Calculations on rhombohedral InScGaAlO<sub>6</sub> (R3) with DFT-PBE yield a CBM effective mass of 0.33 m0. Calculations on rhombohedral Sn<sub>2</sub>BiTaO<sub>6</sub> (R-3) with r²SCAN+rVV10 yield a CBM effective mass of 0.98 m0. With DFT (LDA), we obtain for rhombohedral TiSiC<sub>2</sub> (R3m) (remark: doubtful) a CBM effective mass of 0.74 m0. Calculations on KAu3S2 (C2/m) with DFT-r2SCAN yield a CBM effective mass of 0.38 m0. Calculations on trigonal Ga<sub>3</sub>P<sub>2</sub>As (P3m1) ((0001) biaxial strain, ε = +1.6%) with LDA+SOC yield a CBM effective mass of 0.17 m0. Calculations on tetragonal LuNaSSe (I4<sub>1</sub>md) (+1.5% [110] uniaxial strain, lateral dimensions fixed) with DFT-PBE yield a CBM effective mass of 0.38 m0. With DFT-r2SCAN, we obtain for Li2SO (P63mc) a CBM effective mass of 0.57 m0. With DFT-PBE, we obtain for cubic Ba<sub>2</sub>YNbO<sub>6</sub> (Fm-3m) a CBM effective mass of 0.62 m0. With DFT-PBEsol, we obtain for rhombohedral ordered Mg<sub>1.5</sub>Zn<sub>0.5</sub>SiO<sub>4</sub> (R-3m) a CBM effective mass of 0.33 m0. With vdW-DF-C09, we obtain for sellaite (MgF<sub>2</sub>) (uniaxial strain ∥ [110]: +1.6%) a CBM effective mass of 0.52 m0. Calculations on tetragonal Bi<sub>2</sub>OSI<sub>2</sub> (P-4m2) with rev-vdW-DF2 yield a CBM effective mass of 0.20 m0. Calculations on Sc3Al2GaN6 (Pmm2) with mBJ yield a CBM effective mass of 0.50 m0. With PBE+D2, we obtain for chalcopyrite BeSiAs2 (I-42d) (remark: doubtful) a CBM effective mass of 0.32 m0. Calculations on orthorhombic ordered Sn<sub>0.25</sub>Ge<sub>0.25</sub>Si<sub>0.5</sub>O<sub>2</sub> (Pmmm) ((001) biaxial strain, ε = +3%) with DFT-PBEsol yield a CBM effective mass of 0.25 m0. Calculations on B1 ZnO ((001) biaxial strain, ε = -0.8%) with DFT-PBEsol yield a CBM effective mass of 0.18 m0. In the lab, unstrained ZnO (wurtzite, P63mc) shows an electron mass of 0.24 m_e. With DFT-r2SCAN, we obtain for tetragonal ordered Sr<sub>0.5</sub>Ca<sub>0.5</sub>HfO<sub>3</sub> (I-42m) ((001) biaxial strain, ε = -1.2%) a CBM effective mass of 0.87 m0. With rSCAN, we obtain for HfGe2Si3N8 (C2) (-3% biaxial strain in the (001) plane) a CBM effective mass of 0.47 m0. Calculations on t-HfO<sub>2</sub> ((100) biaxial strain, ε = -3.6%) with DFT-PBEsol yield a CBM effective mass of 0.75 m0. With r²SCAN+rVV10, we obtain for orthorhombic Pb<sub>3</sub>Zr<sub>2</sub>TiO<sub>9</sub> (Amm2) ((100) biaxial strain, ε = -1.5%) (remark: doubtful) a CBM effective mass of 1.69 m0. Calculations on rhombohedral ordered Ga<sub>0.5</sub>Al<sub>1.5</sub>O<sub>3</sub> (R-3) (uniaxial strain ∥ [11-20]: +2%) with DFT-PBEsol yield a CBM effective mass of 0.34 m0. With DFT-r2SCAN, we obtain for trigonal Cd<sub>4</sub>Zn<sub>2</sub>S<sub>3</sub>Se<sub>3</sub> (P3m1) a CBM effective mass of 0.14 m0. Calculations on orthorhombic OsSnSe (Pmn2<sub>1</sub>) with mBJ yield a CBM effective mass of 0.66 m0. Calculations on tetragonal Ba<sub>3</sub>In<sub>2</sub>O<sub>6</sub> (I4/mmm) with DFT-PBEsol yield a CBM effective mass of 0.31 m0. With r²SCAN+D3(BJ), we obtain for BeBrCl (Ima2) (+1% uniaxial strain along [001]) a CBM effective mass of 0.55 m0. With DFT-PBEsol, we obtain for α-Ge<sub>3</sub>N<sub>4</sub> (uniaxial strain ∥ [1-100]: -1.5%) a CBM effective mass of 0.26 m0. Calculations on tetragonal InGa<sub>2</sub>B<sub>2</sub>As<sub>5</sub> (I-4m2) with LAK yield a CBM effective mass of 0.10 m0. With GLLB-SC, we obtain for β-Na<sub>3</sub>SbS<sub>4</sub> (under 1 GPa) a CBM effective mass of 1.02 m0. With GFN1-xTB (tight binding), we obtain for trigonal WSSe (P-3m1) a CBM effective mass of 0.69 m0. Calculations on chalcopyrite LiInS<sub>2</sub> with revPBE yield a CBM effective mass of 0.33 m0. Calculations on trigonal YScInN<sub>3</sub> (P3m1) with DFT-PBEsol yield a CBM effective mass of 0.46 m0. With DFT-PBE, we obtain for tetragonal Ba<sub>2</sub>HfPbO<sub>6</sub> (P4/mmm) ((001) biaxial strain, ε = +1%) (remark: doubtful: the gap is so narrow that the bands may be inverted) a CBM effective mass of 0.16 m0. Calculations on WMoS2Se2 (Cm) (+1.5% biaxial strain in the (100) plane, other dimensions held) with r²SCAN+rVV10 (remark: doubtful) yield a CBM effective mass of 0.60 m0.